Computed values

Compound	Symmetry	Case	Theory	Ea(CO(g) dissociative adsorption, MLIP//MLIP) [eV]	Activation energy for CO* dissociation (ML potential energies and geometries) [eV]
TbNi4In	F-43m	(100) surface	PET-MAD (on structures that it relaxed, not DFT)	0.00	2.01